Computed values

Compound, Symmetry, Method, Result
Tl3LaPu2Te6, C2/m, r2SCAN+rVV10, field gradient Vzz (La) 1.98 ×10²¹ V/m²; field gradient's asymmetry (La) 0.09; quadrupole coupling size (La) 9.85 MHz; highest NQR line (La) 2.11 MHz
orthorhombic Ag2TeSe3, Immm, r²SCAN, reflectance (450 nm) 68 %; reflectance (550 nm) 68 %; reflectance (633 nm) 66 %; reflectance (650 nm) 66 %
trigonal YCuTe2, P3m1, r2SCAN+rVV10, energy above hull 29 meV/atom; cohesive energy 4.42 eV/atom; density 6.10 g/cm³; formation energy with spin-orbit coupling -1.039 eV/atom
orthorhombic AgMgSnSe4, Imma, r2SCAN+rVV10, interband ε2 (0.5 eV) 18; interband ε2 (0.75 eV) 13; interband ε2 (1 eV) 9.6; interband ε2 (1.25 eV) 7.5; interband ε2 (1.5 eV) 6.0; interband ε2 (2 eV) 3.3
orthorhombic Ru5IrGa6, Immm, r²SCAN, wavelength (dip in reflectance) 630 nm; reflectance (dip in reflectance) 25 %
Sn3AsSCl, P21/m, r2SCAN+rVV10, reflectance (450 nm) 50 %; reflectance (550 nm) 51 %; reflectance (633 nm) 50 %; reflectance (650 nm) 50 %
monoclinic Sr6CuAg3, P21/m, r²SCAN, states at the Fermi level 0.77 per eV per atom
tetragonal MnHf(AsO4)2, I-4m2, r2SCAN+U, "electrons per atom (filled shells, Mn 3d) 5.1; band centre from the valence band top (filled shells, Mn 3d) -1.70 eV; electrons per atom (filled shells, Hf 5d) 1.6; band centre from the valence band top (filled shells, Hf 5d) -4.81 eV; electrons per atom (filled shells, As 4s) 0.5; band centre from the valence band top (filled shells, As 4s) -9.69 eV"